Calculated properties

## Ga vacancy with added H near the interface of pseudomorphic Al0.25Ga0.75N on GaN(0001), 4.2 Å into the Al0.25Ga0.75N from interface 1, the Ga face, (0001), of GaN against Al0.25Ga0.75N
DFT-HSE06 results
remark: one site in one model; a broken-symmetry spin state; this method missed its lab check
thermodynamic charge transition level ε(+1/0) referenced to the GaN valence band maximum: 0.67 eV

## O vacancy decorated with 2 H atoms in the interfacial region of SiO2 on GaN(1-100), 0.7 Å into the amorphous SiO2 from interface 1
DFT-HSE06 results
remark: one site in one model; includes a wider rearrangement of the stack; this method missed its lab check
thermodynamic charge transition level ε(+2/0) referenced to the GaN valence band maximum: 2.44 eV

## near-interface Si dangling bond (3 × N back bonds) with SH added, Si3N4 on polar GaN faces, 1.0 Å into the amorphous Si3N4 from interface 2, the N face, (000-1), of GaN against Si3N4
HISS results
remark: one site in one model; a metastable level in HSE06; a lower structure may be missing; the passivant also bonds to other atoms; the passivant doesn't stay bonded at the defect; the defect moves or rebonds away from this site; the same calculation in HSE06 missed its lab check
thermodynamic charge transition level ε(+4/+3) referenced to the GaN valence band maximum: 1.69 eV

## Ga vacancy near the HfO2/GaN(0001) interface, 0.9 Å into the GaN from interface 1, the Ga face, (0001), of GaN against HfO2, at a site bonded to 3 N + 1 O
DFT-r2SCAN results
remark: one site in one model; a metastable level in HSE06; the defect moves or rebonds away from this site; includes a wider rearrangement of the stack; not converged with the cell's size; the same calculation in HSE06 missed its lab check
thermodynamic charge transition level ε(+3/-2) referenced to the GaN valence band maximum: 1.26 eV
thermodynamic charge transition level ε(+1/0) referenced to the GaN valence band maximum: 1.94 eV

## nitrogen dangling bond with three Ga neighbours plus an added F atom, near the interface of an Al2O3 on GaN(0001) stack, 1.3 Å into the GaN from interface 2, the N face, (000-1), of GaN against Al2O3
DFT-r2SCAN results
remark: one site in one model; a lower structure may be missing; the passivant doesn't stay bonded at the defect; the defect moves or rebonds away from this site; its depth differs with its charge; the same calculation in HSE06 missed its lab check
thermodynamic charge transition level ε(-1/-2) referenced to the GaN valence band maximum: 1.49 eV

## O vacancy with added N near the Al2SiO5/GaN(0001) interface, 0.8 Å into the amorphous Al2SiO5 from interface 1, the Ga face, (0001), of GaN against Al2SiO5
DFT-r2SCAN results
remark: one site in one model; the same calculation in HSE06 missed its lab check
thermodynamic charge transition level ε(+2/0) referenced to the GaN valence band maximum: 0.63 eV
thermodynamic charge transition level ε(0/-1) referenced to the GaN valence band maximum: 1.63 eV

## gallium vacancy near the heterointerface of pseudomorphic Al0.5Ga0.5N grown on GaN(0001), 1.0 Å into the GaN from interface 1, the Ga face, (0001), of GaN against Al0.5Ga0.5N, at a site bonded to 4 N
DFT-r2SCAN results
remark: one site in one model; a metastable level in HSE06; a broken-symmetry spin state; the same calculation in HSE06 missed its lab check
thermodynamic charge transition level ε(+1/0) referenced to the GaN valence band maximum: 0.01 eV